Relaxed structures from a DFT study of interstitial Ti in Ga7AlAs8 (F-43m)

They can include metastable forms and reference structures, such as a clean host or a free molecule. Learned potentials proposed many of the starting structures, and made any amorphous part.

A periodic cell (Al4As32Ga28Ti, charge +3, atomic moments summing to 0.9 μB), relaxed in r2SCAN:
65
Lattice="0 11.3396 0 -11.3396 0 0 0 0 11.3396" pbc="T T T"
Ga -11.333 0.022 0.019
Al -5.671 -0.001 0.009
Ga -8.542 2.793 0.038
Ga -2.843 2.827 0
Ga -5.648 5.677 0.019
Ga -2.878 8.468 0.039
As -7.078 1.417 1.419
As -1.426 1.416 1.414
As -4.254 4.244 1.414
As -9.924 4.263 1.418
As -7.089 7.092 1.409
As -1.407 7.087 1.418
As -9.918 9.92 1.409
As -4.253 9.932 1.419
Ga -8.511 0.024 2.816
Ga -2.837 0.004 2.828
Ga -11.326 2.812 2.804
Ga -5.666 2.833 2.828
Ga -8.471 5.646 2.82
Ga -2.858 5.684 2.803
Ga -5.646 8.499 2.816
Ga -0.024 8.538 2.821
As -4.258 1.413 4.241
As -1.513 4.157 4.185
As -7.074 4.251 4.24
As -9.937 7.072 4.244
As -1.419 9.936 4.24
As -7.035 9.975 4.196
As -9.928 1.418 4.255
As -4.252 7.082 4.255
Ga -0.12 5.549 5.491
Al -0.024 0.009 5.646
Ga -8.48 2.834 5.632
Al -5.661 5.646 5.646
Ga -2.836 8.53 5.632
Ga -8.412 8.596 5.574
Ga -5.652 0.017 5.674
Ga -2.877 2.793 5.701
As -7.086 1.428 7.082
As -1.409 1.418 7.088
As -9.922 4.278 7.084
As -4.252 4.262 7.088
Ti -9.97 7.041 7.12
As -7.079 7.078 7.095
As -1.392 7.088 7.084
As -9.932 9.929 7.096
As -4.242 9.924 7.082
Ga -8.471 0.014 8.52
Ga -2.858 0.036 8.497
Ga -5.635 2.813 8.496
Ga -0.024 2.837 8.525
Ga -2.833 5.646 8.525
Ga -5.656 8.54 8.521
Ga -8.33 5.559 8.618
Ga -0.112 8.68 8.619
As -9.927 1.411 9.91
As -4.26 1.411 9.938
As -1.431 4.239 9.93
As -9.931 7.079 9.895
As -4.26 7.083 9.91
As -7.076 9.934 9.921
As -7.03 4.157 10.011
As -1.514 9.981 10.011
Al -0.029 5.641 11.338
Ga -8.482 8.528 11.327

A periodic cell (Al4As32Ga28Ti, charge +3, atomic moments summing to 0.8 μB), relaxed in r2SCAN:
65
Lattice="0 11.3396 0 -11.3396 0 0 0 0 11.3396" pbc="T T T"
Al -5.686 11.297 0.022
As -7.072 1.427 1.4
As -1.404 1.431 1.414
As -4.207 4.237 1.416
As -9.902 4.252 1.4
As -7.06 7.075 1.404
As -1.392 7.085 1.4
As -9.896 9.92 1.405
As -4.222 9.913 1.408
Ti -1.499 4.144 1.499
Ga -5.655 2.798 2.849
Ga -8.475 5.692 2.844
Ga -11.285 8.511 2.843
Ga -5.672 8.525 2.81
Ga -8.446 11.314 2.81
Ga -11.11 2.727 2.93
Ga -2.916 5.869 2.931
Ga -2.845 11.329 2.854
As -7.069 4.244 4.228
As -1.405 4.236 4.217
As -9.892 7.09 4.247
As -1.399 9.911 4.23
As -9.834 1.318 4.331
As -4.255 1.391 4.261
As -4.324 7.144 4.331
As -7.072 9.909 4.251
Ga -8.449 2.837 5.679
Ga -2.842 2.795 5.663
Al -5.686 5.629 5.694
Ga -11.292 5.685 5.657
Ga -8.486 8.505 5.67
Ga -2.8 8.522 5.679
Ga -5.665 11.317 5.673
Al -0.014 11.298 5.692
As -7.072 1.398 7.082
As -1.392 1.425 7.08
As -9.896 4.248 7.07
As -4.222 4.242 7.076
As -7.066 7.09 7.072
As -1.397 7.072 7.072
As -9.9 9.918 7.077
As -4.24 9.909 7.078
Ga -11.284 2.814 8.486
Ga -5.672 2.838 8.462
Ga -8.465 5.674 8.475
Ga -2.839 5.688 8.485
Ga -11.317 8.508 8.475
Ga -5.663 8.505 8.49
Ga -8.485 11.324 8.493
Ga -2.797 11.309 8.457
As -4.324 1.313 9.84
As -9.895 1.405 9.903
As -1.396 4.247 9.914
As -7.061 4.25 9.908
As -9.859 7.123 9.869
As -4.24 7.092 9.899
As -7.069 9.917 9.906
As -1.394 9.918 9.909
Ga -2.922 2.709 11.126
Al -11.245 5.742 11.249
Ga -8.477 2.814 11.291
Ga -5.645 5.686 11.302
Ga -8.465 8.511 11.325
Ga -2.838 8.51 11.296
Ga -11.293 11.328 11.304

A periodic cell (Al4As32Ga28Ti, charge +4), relaxed in HSE06:
65
Lattice="0 11.3396 0 -11.3396 0 0 0 0 11.3396" pbc="T T T"
Ga -8.508 2.823 0.005
Ga -2.844 8.499 0.005
Al -5.694 11.311 0.009
As -7.118 1.38 1.406
As -1.429 1.407 1.429
As -4.259 4.237 1.429
As -9.905 4.274 1.394
As -7.104 7.09 1.446
As -1.392 7.102 1.393
As -9.916 9.902 1.446
As -4.286 9.888 1.407
Ga -11.172 2.827 2.84
Ga -5.833 2.828 2.839
Ti -2.843 2.824 2.846
Ga -8.507 5.662 2.845
Ga -2.838 5.835 2.839
Ga -0.005 8.499 2.845
Ga -2.838 11.176 2.838
Ga -5.678 8.493 2.852
Ga -8.512 11.328 2.851
As -9.916 7.091 4.239
As -7.106 9.9 4.247
As -9.919 1.373 4.294
As -4.268 1.398 4.268
As -1.428 4.238 4.26
As -7.118 4.26 4.287
As -4.292 7.087 4.293
As -1.406 9.888 4.287
Ga -8.512 2.814 5.68
Al -5.694 5.658 5.694
Ga -8.511 8.494 5.696
Ga -2.851 8.493 5.68
Al -0.008 11.31 5.695
Ga -2.838 2.828 5.833
Ga -11.234 5.771 5.783
Ga -5.777 11.227 5.779
As -7.107 1.418 7.108
As -1.406 1.38 7.118
As -9.916 4.221 7.105
As -4.287 4.26 7.118
As -7.093 7.078 7.094
As -1.444 7.09 7.105
As -9.927 9.912 7.093
As -4.247 9.899 7.108
Ga -5.679 2.815 8.513
Ga -0.005 2.823 8.508
Ga -8.509 5.684 8.51
Ga -2.844 5.662 8.508
Ga -11.321 8.496 8.51
Ga -5.696 8.494 8.512
Ga -8.512 11.309 8.512
Ga -2.85 11.328 8.513
As -9.915 1.428 9.915
As -4.293 1.373 9.92
As -7.104 4.222 9.917
As -1.393 4.274 9.905
As -9.927 7.078 9.928
As -4.238 7.091 9.916
As -7.093 9.912 9.928
As -1.444 9.902 9.917
Ga -2.839 2.827 11.173
Ga -5.782 5.771 11.236
Ga -11.234 11.223 11.236
Al -11.334 5.672 11.334
Ga -8.509 8.496 11.323

A periodic cell (Al4As32Ga28Ti, charge +3, net moment 1 μB), relaxed in HSE06:
65
Lattice="0 11.3396 0 -11.3396 0 0 0 0 11.3396" pbc="T T T"
Ga -8.505 2.821 0.007
Al -0.002 5.664 0.003
Ga -2.845 8.501 0.008
Al -5.69 11.316 0.011
As -7.116 1.38 1.414
As -1.412 1.352 1.412
As -9.907 4.266 1.4
As -4.314 4.254 1.412
As -7.104 7.086 1.438
As -1.4 7.098 1.4
As -9.92 9.902 1.438
As -4.286 9.889 1.414
Ga -11.211 2.832 2.836
Ga -5.814 2.83 2.837
Ti -2.824 2.842 2.827
Ga -8.505 5.659 2.846
Ga -2.834 5.795 2.835
Ga -0.007 8.5 2.846
Ga -2.836 11.192 2.837
Ga -5.683 8.489 2.852
Ga -8.516 11.323 2.852
As -9.908 7.098 4.239
As -9.927 1.383 4.283
As -4.285 1.381 4.285
As -7.116 4.253 4.286
As -1.411 4.255 4.315
As -4.283 7.078 4.283
As -7.104 9.903 4.252
As -1.413 9.889 4.287
Ga -8.516 2.815 5.683
Al -5.69 5.656 5.69
Ga -8.506 8.5 5.692
Ga -2.852 8.489 5.683
Ga -5.742 11.263 5.745
Al -0.01 11.316 5.69
Ga -2.835 2.83 5.815
Ga -11.243 5.763 5.761
As -7.104 1.416 7.104
As -1.412 1.38 7.117
As -9.919 4.229 7.105
As -4.286 4.253 7.116
As -7.093 7.077 7.093
As -1.437 7.087 7.105
As -9.929 9.913 7.093
As -4.25 9.902 7.105
Ga -5.682 2.815 8.517
Ga -0.007 2.821 8.506
Ga -8.511 5.68 8.512
Ga -2.845 5.659 8.506
Ga -11.325 8.494 8.512
Ga -5.692 8.5 8.507
Ga -8.506 11.314 8.507
Ga -2.851 11.324 8.517
As -9.908 1.428 9.908
As -4.283 1.383 9.928
As -7.104 4.229 9.92
As -1.4 4.267 9.909
As -9.934 7.072 9.935
As -4.237 7.099 9.909
As -7.093 9.913 9.93
As -1.437 9.902 9.919
Ga -2.835 2.831 11.212
Ga -5.758 5.763 11.243
Ga -11.243 11.247 11.244
Ga -8.511 8.494 11.327

A periodic cell (Al4As32Ga28Ti, charge +2, net moment 2 μB), relaxed in HSE06:
65
Lattice="0 11.3396 0 -11.3396 0 0 0 0 11.3396" pbc="T T T"
Ga -11.33 0.015 0.016
Al -5.672 -0.001 0.006
Ga -8.536 2.806 0.03
Al -0.021 5.649 0.007
Ga -5.655 5.68 0.015
Ga -2.864 8.475 0.031
As -7.083 1.417 1.416
As -1.426 1.413 1.408
As -4.257 4.246 1.408
As -9.925 4.265 1.422
As -7.097 7.087 1.415
As -1.405 7.085 1.422
As -9.922 9.912 1.414
As -4.254 9.927 1.416
Ga -8.529 0.03 2.811
Ga -2.837 0.001 2.828
Ga -11.318 2.796 2.802
Ga -5.669 2.833 2.828
Ga -8.488 5.656 2.838
Ga -2.874 5.693 2.802
Ga -5.64 8.482 2.812
Ga -0.014 8.522 2.838
As -4.257 1.413 4.243
As -1.527 4.143 4.152
As -7.075 4.252 4.245
As -1.418 9.934 4.245
As -7.019 9.992 4.172
As -9.927 1.415 4.273
As -9.942 7.068 4.267
As -4.256 7.083 4.273
Ga -0.147 5.519 5.491
Ga -8.495 2.852 5.648
Ga -2.817 8.514 5.649
Ga -8.387 8.623 5.564
Ga -5.651 0.019 5.684
Ga -2.874 2.796 5.703
Al -5.674 5.653 5.66
Al -0.016 11.336 5.66
As -7.101 1.424 7.078
As -1.402 1.418 7.089
As -9.94 4.289 7.072
As -4.251 4.269 7.09
Ti -9.945 7.067 7.079
As -7.082 7.093 7.089
As -1.377 7.07 7.072
As -9.918 9.928 7.09
As -4.246 9.908 7.077
Ga -8.482 0.01 8.524
Ga -2.862 0.027 8.483
Ga -5.644 2.809 8.484
Ga -0.013 2.849 8.516
Ga -2.819 5.658 8.516
Ga -5.66 8.527 8.524
Ga -8.371 5.585 8.632
Ga -0.084 8.642 8.637
As -9.93 1.418 9.912
As -4.261 1.409 9.929
As -1.421 4.249 9.93
As -9.929 7.082 9.935
As -4.251 7.08 9.912
As -7.079 9.931 9.925
As -7.029 4.167 9.99
As -1.505 9.984 9.991
Ga -2.842 2.829 11.332
Ga -8.485 8.524 11.336

A periodic cell (Al4As32Ga28Ti, charge +1, net moment 3 μB), relaxed in HSE06:
65
Lattice="0 11.3396 0 -11.3396 0 0 0 0 11.3396" pbc="T T T"
Ga -11.326 0.017 0.021
Ga -8.532 2.811 0.02
Ga -5.653 5.684 0.021
Ga -2.859 8.478 0.02
Al -5.677 11.332 0.003
As -7.084 1.417 1.413
As -1.423 1.419 1.416
As -4.251 4.247 1.416
As -9.928 4.261 1.413
As -7.098 7.088 1.415
As -1.409 7.082 1.413
As -9.922 9.912 1.415
As -4.253 9.926 1.414
Ga -8.527 0.024 2.813
Ga -2.836 -0.001 2.832
Ga -11.321 2.813 2.817
Ga -5.671 2.834 2.831
Ga -8.497 5.655 2.833
Ga -2.857 5.689 2.817
Ga -5.646 8.483 2.813
Ga -0.014 8.513 2.833
As -4.253 1.417 4.246
As -1.484 4.186 4.193
As -7.082 4.251 4.247
As -9.925 7.084 4.238
As -1.419 9.928 4.247
As -7.024 9.986 4.185
As -9.932 1.408 4.266
As -4.262 7.078 4.266
Ga -8.496 2.834 5.65
Ga -0.099 5.571 5.562
Ga -2.836 8.514 5.65
Ga -8.406 8.604 5.559
Ga -5.65 0.02 5.688
Ga -2.858 2.812 5.695
Al -5.681 5.657 5.669
Al -0.014 11.329 5.669
As -7.097 1.418 7.085
As -1.408 1.415 7.088
As -9.917 4.244 7.078
As -4.255 4.262 7.088
Ti -9.912 7.098 7.085
As -7.078 7.087 7.086
As -1.426 7.093 7.078
As -9.923 9.932 7.086
As -4.252 9.913 7.085
Ga -2.859 0.022 8.489
Ga -5.648 2.811 8.489
Ga -0.009 2.842 8.509
Ga -2.828 5.66 8.509
Ga -5.672 8.512 8.513
Ga -8.497 11.338 8.513
Ga -8.398 5.565 8.602
Ga -0.105 8.612 8.602
As -9.929 1.416 9.912
As -4.261 1.408 9.934
As -1.42 4.25 9.923
As -9.925 7.085 9.929
As -4.255 7.081 9.912
As -7.085 9.925 9.92
As -7.028 4.184 9.987
As -1.486 9.982 9.987
Ga -2.838 2.832 11.333
Al -0.01 5.66 11.332
Ga -8.497 8.512 11.328

A periodic cell (Al4As32Ga28Ti, net moment 2 μB), relaxed in HSE06:
65
Lattice="0 11.3396 0 -11.3396 0 0 0 0 11.3396" pbc="T T T"
As -7.156 1.356 1.36
As -1.409 1.414 1.409
As -9.915 4.255 1.426
As -4.233 4.256 1.374
As -7.083 7.091 1.407
As -1.362 7.144 1.363
As -9.921 9.921 1.411
As -4.254 9.916 1.423
Ga -5.752 2.735 2.706
Ga -2.74 5.751 2.742
Ga -11.326 2.811 2.827
Ga -8.487 5.678 2.83
Ga -5.678 8.491 2.838
Ga -2.818 11.332 2.818
Ga -11.319 8.514 2.857
Ga -8.531 11.309 2.865
As -4.232 1.408 4.232
Ti -4.221 4.223 4.225
As -1.371 4.255 4.233
As -9.917 1.418 4.264
As -7.062 4.275 4.264
As -9.914 7.075 4.255
As -4.272 7.079 4.272
As -7.075 9.923 4.253
As -1.422 9.917 4.255
Ga -5.667 0.005 5.667
Ga -8.489 2.833 5.672
Ga -11.336 5.666 5.685
Ga -8.522 8.521 5.662
Ga -2.837 8.492 5.679
Al -11.331 11.322 5.66
Ga -2.704 2.735 5.753
Al -5.774 5.776 5.774
As -7.078 1.418 7.079
As -9.911 4.25 7.079
As -4.265 4.276 7.063
As -1.407 7.092 7.083
As -9.923 9.93 7.088
As -4.253 9.924 7.075
As -1.358 1.355 7.157
As -7.158 7.149 7.159
Ga -8.498 0.003 8.498
Ga -5.671 2.833 8.49
Ga -11.318 2.852 8.523
Ga -8.538 5.65 8.539
Ga -2.83 5.678 8.487
Ga -11.336 8.505 8.507
Ga -5.66 8.521 8.523
Ga -2.865 11.308 8.532
As -9.915 1.416 9.915
As -4.263 1.418 9.918
As -7.079 4.25 9.912
As -1.426 4.256 9.916
As -9.935 7.087 9.937
As -4.253 7.075 9.915
As -7.087 9.93 9.923
As -1.41 9.921 9.922
Ga -2.828 2.812 11.327
Ga -8.523 2.851 11.319
Al -11.332 5.646 11.333
Ga -5.684 5.666 11.336
Ga -8.507 8.506 11.336
Ga -2.856 8.514 11.319
Ga -11.335 11.337 11.336
Al -5.66 11.322 11.331

A periodic cell (Al4As32Ga28Ti, charge +4), relaxed in DD-RSH-CAM:
65
Lattice="0 11.3396 0 -11.3396 0 0 0 0 11.3396" pbc="T T T"
Ga -8.508 2.823 0.005
Ga -2.844 8.499 0.005
Al -5.696 11.309 0.01
As -7.115 1.378 1.403
As -1.43 1.409 1.43
As -4.256 4.236 1.43
As -9.905 4.279 1.389
As -7.102 7.088 1.447
As -1.388 7.101 1.388
As -9.917 9.903 1.447
As -4.289 9.89 1.404
Ga -11.169 2.828 2.839
Ga -5.834 2.828 2.839
Ti -2.843 2.825 2.845
Ga -8.507 5.662 2.845
Ga -2.837 5.837 2.838
Ga -0.005 8.499 2.845
Ga -2.838 11.175 2.838
Ga -5.678 8.493 2.852
Ga -8.513 11.329 2.852
As -9.917 7.09 4.237
As -7.105 9.901 4.246
As -9.924 1.369 4.298
As -4.267 1.399 4.267
As -1.429 4.237 4.257
As -7.115 4.263 4.29
As -4.296 7.082 4.297
As -1.404 9.891 4.29
Ga -8.513 2.814 5.679
Al -5.696 5.657 5.696
Ga -8.512 8.493 5.693
Ga -2.851 8.493 5.679
Al -0.009 11.308 5.696
Ga -2.839 2.828 5.834
Ga -11.239 5.766 5.778
Ga -5.774 11.23 5.776
As -7.105 1.419 7.106
As -1.403 1.377 7.115
As -9.917 4.22 7.103
As -4.289 4.263 7.116
As -7.091 7.077 7.092
As -1.445 7.088 7.103
As -9.928 9.914 7.092
As -4.245 9.9 7.107
Ga -5.678 2.814 8.514
Ga -0.005 2.822 8.508
Ga -8.509 5.681 8.51
Ga -2.845 5.662 8.507
Ga -11.324 8.496 8.51
Ga -5.693 8.493 8.513
Ga -8.512 11.311 8.513
Ga -2.851 11.328 8.514
As -9.917 1.429 9.917
As -4.296 1.369 9.925
As -7.102 4.221 9.918
As -1.389 4.279 9.906
As -9.929 7.077 9.93
As -4.237 7.089 9.918
As -7.091 9.914 9.929
As -1.445 9.903 9.918
Ga -2.838 2.828 11.171
Ga -5.777 5.766 11.24
Ga -11.238 11.228 11.24
Al -11.333 5.673 11.334
Ga -8.509 8.496 11.326

A periodic cell (Al4As32Ga28Ti, charge +3, net moment 1 μB), relaxed in DD-RSH-CAM with forces of up to 0.11 eV/Å left:
65
Lattice="0 11.3396 0 -11.3396 0 0 0 0 11.3396" pbc="T T T"
Ga -8.505 2.821 0.007
Al -0.001 5.665 0.002
Ga -2.845 8.501 0.007
Al -5.691 11.315 0.012
As -7.114 1.378 1.411
As -1.407 1.353 1.406
As -9.909 4.27 1.396
As -4.313 4.26 1.407
As -7.103 7.085 1.438
As -1.395 7.097 1.396
As -9.92 9.902 1.438
As -4.288 9.892 1.411
Ga -11.207 2.831 2.836
Ga -5.811 2.829 2.837
Ti -2.822 2.844 2.824
Ga -8.505 5.659 2.846
Ga -2.835 5.798 2.836
Ga -0.007 8.501 2.846
Ga -2.837 11.194 2.838
Ga -5.683 8.489 2.852
Ga -8.517 11.323 2.852
As -9.909 7.097 4.237
As -9.929 1.378 4.288
As -4.291 1.375 4.292
As -7.113 4.255 4.289
As -1.406 4.26 4.315
As -4.288 7.076 4.288
As -7.105 9.902 4.251
As -1.411 9.892 4.289
Ga -8.517 2.815 5.683
Al -5.691 5.655 5.692
Ga -8.508 8.498 5.691
Ga -2.852 8.489 5.683
Ga -5.747 11.259 5.749
Al -0.011 11.314 5.691
Ga -2.836 2.829 5.813
Ga -11.243 5.763 5.759
As -7.105 1.417 7.106
As -1.41 1.377 7.114
As -9.919 4.229 7.105
As -4.289 4.255 7.114
As -7.091 7.075 7.091
As -1.438 7.086 7.105
As -9.931 9.915 7.091
As -4.249 9.9 7.106
Ga -5.682 2.815 8.518
Ga -0.007 2.821 8.506
Ga -8.511 5.678 8.512
Ga -2.845 5.659 8.506
Ga -11.327 8.495 8.512
Ga -5.691 8.498 8.508
Ga -8.507 11.315 8.508
Ga -2.851 11.323 8.518
As -9.908 1.43 9.908
As -4.288 1.378 9.931
As -7.104 4.229 9.92
As -1.396 4.271 9.91
As -9.935 7.071 9.937
As -4.235 7.098 9.909
As -7.091 9.915 9.932
As -1.437 9.902 9.92
Ga -2.836 2.831 11.208
Ga -5.757 5.762 11.244
Ga -11.244 11.249 11.244
Ga -8.511 8.494 11.329

A periodic cell (Al4As32Ga28Ti, charge +2, net moment 2 μB), relaxed in DD-RSH-CAM:
65
Lattice="0 11.3396 0 -11.3396 0 0 0 0 11.3396" pbc="T T T"
Ga -11.329 0.016 0.017
Ga -8.539 2.803 0.032
Ga -5.654 5.681 0.015
Al -0.019 5.65 0.006
Ga -2.866 8.471 0.033
Al -5.674 11.336 0.006
As -7.078 1.416 1.413
As -1.427 1.413 1.407
As -4.258 4.245 1.407
As -9.926 4.27 1.421
As -7.098 7.088 1.414
As -1.399 7.084 1.421
As -9.922 9.911 1.413
As -4.255 9.932 1.413
Ga -8.531 0.034 2.808
Ga -2.836 0.001 2.829
Ga -11.318 2.795 2.8
Ga -5.668 2.835 2.829
Ga -8.488 5.66 2.841
Ga -2.875 5.693 2.801
Ga -5.637 8.48 2.809
Ga -0.01 8.521 2.841
As -1.535 4.135 4.146
As -4.257 1.413 4.242
As -7.074 4.256 4.248
As -1.414 9.935 4.249
As -7.008 10.003 4.16
As -9.93 1.414 4.279
As -9.939 7.07 4.276
As -4.257 7.08 4.279
Ga -0.155 5.511 5.487
Ga -8.376 8.634 5.553
Ga -5.649 0.021 5.686
Ga -2.876 2.794 5.705
Ga -8.496 2.854 5.652
Al -5.677 5.655 5.663
Ga -2.815 8.513 5.653
Al -0.015 11.333 5.663
As -7.101 1.425 7.078
As -1.397 1.416 7.087
As -9.94 4.292 7.074
As -4.253 4.273 7.088
Ti -9.944 7.068 7.078
As -7.088 7.091 7.086
As -1.375 7.07 7.074
As -9.919 9.922 7.087
As -4.245 9.907 7.077
Ga -8.483 0.008 8.52
Ga -2.864 0.029 8.481
Ga -5.642 2.807 8.483
Ga -0.01 2.85 8.515
Ga -2.818 5.661 8.515
Ga -5.662 8.525 8.52
Ga -8.364 5.574 8.638
Ga -0.096 8.648 8.642
As -9.93 1.416 9.909
As -4.264 1.406 9.934
As -1.417 4.253 9.93
As -9.932 7.078 9.928
As -4.253 7.08 9.909
As -7.078 9.931 9.924
As -7.022 4.157 9.999
As -1.515 9.991 10
Ga -2.841 2.83 11.332
Ga -8.487 8.521 11.334

A periodic cell (Al4As32Ga28Ti, charge +1, net moment 3 μB), relaxed in DD-RSH-CAM:
65
Lattice="0 11.3396 0 -11.3396 0 0 0 0 11.3396" pbc="T T T"
Ga -11.324 0.018 0.021
Ga -8.534 2.809 0.021
Ga -5.652 5.686 0.021
Ga -2.861 8.476 0.021
Al -5.679 11.331 0.003
As -7.08 1.416 1.411
As -1.424 1.419 1.415
As -4.251 4.246 1.416
As -9.929 4.265 1.411
As -7.1 7.088 1.415
As -1.405 7.081 1.411
As -9.921 9.909 1.415
As -4.254 9.93 1.411
Ga -8.528 0.025 2.812
Ga -2.835 0 2.832
Ga -11.321 2.812 2.816
Ga -5.671 2.835 2.832
Ga -8.499 5.659 2.836
Ga -2.858 5.689 2.816
Ga -5.645 8.482 2.812
Ga -0.011 8.511 2.836
As -4.253 1.417 4.246
As -1.49 4.18 4.188
As -7.081 4.255 4.25
As -9.925 7.085 4.246
As -1.415 9.929 4.25
As -7.017 9.992 4.179
As -9.935 1.405 4.271
As -4.265 7.075 4.271
Ga -0.104 5.566 5.557
Ga -8.401 8.609 5.554
Ga -5.649 0.021 5.69
Ga -8.499 2.838 5.653
Ga -2.86 2.81 5.696
Al -5.684 5.657 5.671
Ga -2.832 8.511 5.653
Al -0.013 11.326 5.671
As -7.099 1.419 7.084
As -1.404 1.413 7.086
As -9.918 4.254 7.079
As -4.257 4.266 7.086
Ti -9.911 7.099 7.084
As -7.082 7.085 7.083
As -1.416 7.091 7.08
As -9.924 9.928 7.083
As -4.251 9.911 7.084
Ga -2.86 0.023 8.488
Ga -5.647 2.81 8.488
Ga -0.007 2.844 8.507
Ga -2.826 5.663 8.507
Ga -5.674 8.511 8.511
Ga -8.499 11.336 8.511
Ga -8.393 5.561 8.607
Ga -0.109 8.617 8.606
As -9.929 1.415 9.909
As -4.264 1.405 9.938
As -1.416 4.254 9.924
As -9.93 7.08 9.924
As -4.255 7.081 9.909
As -7.083 9.927 9.921
As -7.023 4.178 9.993
As -1.492 9.987 9.993
Ga -2.837 2.834 11.333
Al -0.009 5.661 11.331
Ga -8.5 8.509 11.324

A periodic cell (Al4As32Ga28Ti, net moment 2 μB), relaxed in DD-RSH-CAM:
65
Lattice="0 11.3396 0 -11.3396 0 0 0 0 11.3396" pbc="T T T"
As -7.16 1.348 1.352
As -1.409 1.416 1.409
As -9.917 4.257 1.424
As -4.235 4.258 1.385
As -7.082 7.091 1.408
As -1.352 7.149 1.354
As -9.922 9.921 1.411
As -4.254 9.92 1.421
Ga -5.759 2.73 2.702
Ga -2.735 5.758 2.737
Ga -11.329 2.816 2.829
Ga -8.485 5.676 2.831
Ga -5.675 8.492 2.837
Ga -2.821 11.338 2.821
Ga -11.316 8.513 2.859
Ga -8.533 11.306 2.867
As -4.234 1.42 4.235
Ti -4.224 4.227 4.228
As -1.381 4.256 4.235
As -9.923 1.416 4.267
As -7.055 4.275 4.265
As -9.913 7.073 4.255
As -4.274 7.071 4.274
As -7.072 9.922 4.253
As -1.42 9.921 4.255
Ga -5.664 0.008 5.664
Ga -8.489 2.834 5.669
Ga -11.337 5.665 5.681
Ga -8.523 8.519 5.66
Ga -2.837 8.493 5.675
Al -11.331 11.32 5.661
Ga -2.701 2.73 5.76
Al -5.777 5.775 5.777
As -7.077 1.419 7.078
As -9.912 4.25 7.077
As -4.265 4.275 7.056
As -1.407 7.091 7.082
As -9.924 9.932 7.085
As -4.253 9.923 7.073
As -1.35 1.347 7.161
As -7.158 7.148 7.159
Ga -8.497 0.005 8.498
Ga -5.669 2.834 8.49
Ga -11.316 2.853 8.525
Ga -8.539 5.647 8.54
Ga -2.831 5.676 8.485
Ga -11.335 8.505 8.507
Ga -5.659 8.519 8.523
Ga -2.866 11.306 8.534
As -9.915 1.415 9.915
As -4.266 1.416 9.923
As -7.077 4.25 9.913
As -1.424 4.258 9.918
As -9.938 7.084 9.94
As -4.253 7.073 9.914
As -7.084 9.932 9.924
As -1.41 9.921 9.923
Ga -2.829 2.817 11.33
Ga -8.525 2.851 11.317
Al -11.332 5.644 11.333
Ga -5.681 5.665 11.337
Ga -8.506 8.507 11.336
Ga -2.858 8.513 11.317
Ga -11.334 11.337 11.335
Al -5.66 11.32 11.332
